DFT (PBEsol) run on MgZrGa2 (P4/mmm) finished: formation energy = -0.48 eV per atom
DFT (r2SCAN) run on S5Y4 (#87) finished: formation energy = -2.37 eV per atom
r2SCAN+D4 run on LuI3 (P63/mmc) finished: formation energy = -1.43 eV per atom; vs measured: LuI3 (R-3): formation enthalpy -548 kJ/mol (298 K)
DFT (r2SCAN) run on AlF3H3K2Li (#160) finished: formation energy = -1.92 eV per atom
DFT (r2SCAN) run on BaLa2O5Pt (#127) finished: formation energy = -2.90 eV per atom
DFT (PBEsol) run on P2Ru3SiZr3 (#189) finished: formation energy = -1.17 eV per atom
DFT (r2SCAN) run on BC5La4 (#123) finished: formation energy = -0.34 eV per atom
DFT (r2SCAN) run on BO5SiSm (#144) finished: formation energy = -3.22 eV per atom
DFT (r2SCAN) run on AuLi5N2 (#12) finished: formation energy = -0.44 eV per atom
r2SCAN+rVV10 run on F6Na3Sc (#225) finished: formation energy = -3.42 eV per atom
DFT (r2SCAN) run on LiSe2V (#194) finished: formation energy = -1.11 eV per atom
DFT (r2SCAN) run on KAu5P2 (R3m) finished: formation energy = -0.07 eV per atom
r2SCAN+rVV10 run on HoLiS2 (#166) finished: formation energy = -2.15 eV per atom
DFT (r2SCAN) run on NOY2 (#166) finished: formation energy = -2.59 eV per atom
DFT (r2SCAN) run on Al3Ga4Ni3 (#229) finished: formation energy = -0.38 eV per atom
DFT (r2SCAN) run on CuGaP4Si2 (#31) finished: formation energy = -0.33 eV per atom